We ran HSE06 on orthorhombic Hg3 Se1 Te4 Zn2 (space group Immm) and found that its theoretical band gap is 0.00 eV.
When trigonal Al1 Ga2 N1 P2 (space group P3m1) is calculated with TPSS, the theoretical band gap is 0.00 eV.
Experiment gives SrHfO3 (Pm-3m) a band gap of 6.1 eV (cubic perovskite). We ran WC on cubic strontium hafnate (space group Pm3̄m) and found that its theoretical band gap is 3.73 eV.
When monoclinic Ca1 Pb2 Se4 Sr1 (space group P2/m) is calculated with HSE12, the theoretical band gap is 2.27 eV.
When tetragonal sodium hexafluoroaluminate (Na₃AlF₆) (space group I4/mmm) (at 10 GPa) is calculated with HSE06, the theoretical band gap is 7.83 eV.
When trigonal Cr1 Ta5 (space group P3̄m1) is calculated with r2SCAN, the theoretical band gap is 0.00 eV.
We ran r2SCAN on tetragonal Al3 Ba2 In5 (space group P4̄m2) (+1.5% biaxial strain in the (001) plane, other dimensions held) and found that its theoretical band gap is 0.00 eV.
When tetragonal Co4 Ni3 Pd2 Pt1 (space group P4mm) (at 20 GPa) is calculated with HSE06, the theoretical band gap is 0.00 eV.
We ran HSE06 on orthorhombic Mg2 O3 V1 (space group Immm) (-1% uniaxial strain along [010]) and found that its theoretical band gap is 3.29 eV.
When C5H4N2O2 (space group P21/m) (at 2 GPa) is calculated with HSE06+D3(BJ), the theoretical band gap is 4.28 eV.
When monoclinic Co4 Cu1 Ni1 Pt4 (space group Cm) (at 4.5 GPa) is calculated with HSE06, the theoretical band gap is 0.00 eV.
Measurements on unstrained Pu1 Rh3 (AuCu3 type, Pm-3m) find a band gap of 0 eV (metallic, no gap). We ran LAK on cubic Pu1 Rh3 (space group Pm3̄m) (+2% biaxial strain in the (110) plane) and found that its theoretical band gap is 0.00 eV.